r²SCAN+D3(BJ) predicts that Al3Ga3As4P2 (Cm, no. 8) (remark: doubtful: it includes the strain energy of another functional's geometry) has an alloy formation enthalpy from the Cm parent compounds AlGaAs2 and AlGaP2 of 12.54 meV per atom.